A substitutional niobium impurity at the magnesium site in Mg1 O1 (Fm-3m) (charge +3, no free-carrier scattering) was studied in r²SCAN + T-matrix and Boltzmann transport (remark: this method missed its lab check on dopants that give free carriers; the defect's scattering is probably a little low), where its 300 K lattice thermal conductivity at a defect density of 1E17 cm-3 equals 53.7 W m-1 K-1, its phonon thermal conductivity at 300 K and a defect density of 1 × 10¹⁸ cm⁻³ equals 53.5 W m-1 K-1, its lattice thermal conductivity (LTC) with 1 × 10^19 defects/cm^3 at T = 300 K equals 50.8 W m-1 K-1, its k_ph (300 K, defect conc. 1e20 cm⁻³) equals 37.2 W m-1 K-1 and its 300 K lattice thermal conductivity at a defect density of 1E21 cm-3 equals 17.0 W m-1 K-1.
Within r²SCAN + T-matrix and Boltzmann transport, a substitutional yttrium impurity in diamond (C) (neutral, 1 unpaired electron) (remark: this method missed its lab check; leaves out scattering by the defect's spin or reorientation; rough, as a distortion around the defect is nearly unstable) is found to have a 300 K lattice thermal conductivity at a defect density of 1E17 cm-3 of 2310 W m-1 K-1, a phonon thermal conductivity at 300 K and a defect density of 1 × 10¹⁸ cm⁻³ of 2110 W m-1 K-1, a lattice thermal conductivity (LTC) with 1 × 10^19 defects/cm^3 at T = 300 K of 1280 W m-1 K-1 and a k_ph (300 K, defect conc. 1e20 cm⁻³) of 327 W m-1 K-1.
Within r²SCAN + T-matrix and Boltzmann transport, interstitial B in zinc-blende InP (F-43m) (charge +1, no free-carrier scattering, 1e20 defects/cm³) (remark: this method missed its lab check on dopants that give free carriers; the defect's scattering is probably a little low) is found to have a k_L (T = 300 K, boundary scattering length 20 nm) of 3.58 W m-1 K-1, a k_L (T = 300 K, boundary scattering length 100 nm) of 6.87 W m-1 K-1 and a k_L (T = 300 K, boundary scattering length 1000 nm) of 11.5 W m-1 K-1.
Within HSE06 (partly with r²SCAN force constants) + T-matrix and Boltzmann transport, a substitutional phosphorus impurity at the aluminum site in cubic AlAs (neutral) (remark: the same calculation in r2SCAN missed its lab check; from a small supercell, whose images affect the defect strongly; the force constants are rough) is found to have a 300 K lattice thermal conductivity at a defect density of 1E17 cm-3 of 98.8 W m-1 K-1, a phonon thermal conductivity at 300 K and a defect density of 1 × 10¹⁸ cm⁻³ of 90.5 W m-1 K-1, a lattice thermal conductivity (LTC) with 1 × 10^19 defects/cm^3 at T = 300 K of 62.6 W m-1 K-1, a k_ph (300 K, defect conc. 1e20 cm⁻³) of 25.0 W m-1 K-1 and a 300 K lattice thermal conductivity at a defect density of 1E21 cm-3 of 7.02 W m-1 K-1.
A substitutional antimony impurity at the tin site in tetragonal rutile SnO2 (charge +1, no free-carrier scattering, 1e20 defects/cm³, averaged over directions) was studied in r²SCAN + T-matrix and Boltzmann transport (remark: this method missed its lab check on dopants that give free carriers; the defect's scattering is probably a little low), where its k_L (T = 300 K, boundary scattering length 20 nm) equals 11.7 W m-1 K-1, its k_L (T = 300 K, boundary scattering length 100 nm) equals 22.8 W m-1 K-1 and its k_L (T = 300 K, boundary scattering length 1000 nm) equals 36.2 W m-1 K-1.
A substitutional niobium impurity at the gallium site in monoclinic Ga2O3 (octahedral Ga site, charge +2, no free-carrier scattering, averaged over directions) was studied in PBEsol (partly with r²SCAN force constants) + T-matrix and Boltzmann transport (remark: the same calculation in r2SCAN missed its lab check on dopants that give free carriers; the defect's scattering is probably a little low), where its 300 K lattice thermal conductivity at a defect density of 1E17 cm-3 equals 17.0 W m-1 K-1, its phonon thermal conductivity at 300 K and a defect density of 1 × 10¹⁸ cm⁻³ equals 16.9 W m-1 K-1, its lattice thermal conductivity (LTC) with 1 × 10^19 defects/cm^3 at T = 300 K equals 16.5 W m-1 K-1, its k_ph (300 K, defect conc. 1e20 cm⁻³) equals 13.7 W m-1 K-1 and its 300 K lattice thermal conductivity at a defect density of 1E21 cm-3 equals 7.63 W m-1 K-1.
Within HSE06 (partly with r²SCAN force constants) + T-matrix and Boltzmann transport, Si on B's site in BN (F-43m) (charge +1, no free-carrier scattering, 1e20 defects/cm³) (remark: the same calculation in r2SCAN missed its lab check on dopants that give free carriers; the defect's scattering is probably a little low) is found to have a lattice thermal conductivity at 300 K with defect scattering from force-constant changes only of 765 W m-1 K-1.
Within PBEsol (partly with r²SCAN force constants) + T-matrix and Boltzmann transport, a vacancy on Si's site in beta-Si3N4 (P63/m) (charge -4, no free-carrier scattering, averaged over directions) (remark: the same calculation in r2SCAN missed its lab check on dopants that give free carriers; the defect's scattering is probably a little low; this method makes the pure crystal's conductivity far too high; a lower structure may have been missed; this charge state may not be the stable one) is found to have a 300 K lattice thermal conductivity at a defect density of 1E17 cm-3 of 162 W m-1 K-1, a phonon thermal conductivity at 300 K and a defect density of 1 × 10¹⁸ cm⁻³ of 158 W m-1 K-1, a lattice thermal conductivity (LTC) with 1 × 10^19 defects/cm^3 at T = 300 K of 130 W m-1 K-1, a k_ph (300 K, defect conc. 1e20 cm⁻³) of 65.1 W m-1 K-1 and a 300 K lattice thermal conductivity at a defect density of 1E21 cm-3 of 24.1 W m-1 K-1.